- HZO in Pc, La–W complex (La(Zr)–W(Hf)), polar orthorhombic phase, Hf and Zr in alternate (001) planes, charge -2, spin 3/2, about C1 symmetry, nucleus: W with 6 O at 2.05 to 2.21 Å, part of the defect and with the most spin: HSE06 (remark: transition-metal guests' couplings missed their lab check; much of the isotropic part may be the PAW potential's error; the PAW potential made test molecules' isotropic parts too large; the orbital term is left out, and may be large; the isotropic part lacks core polarization; in a test radical the isotropic part was over 25% off the all-electron value) ¹⁸³W hyperfine tensor principal value of smallest magnitude -113 MHz, ¹⁸³W hyperfine tensor principal value of intermediate magnitude -117 MHz, tungsten-183 hyperfine interaction tensor eigenvalue of greatest magnitude -124 MHz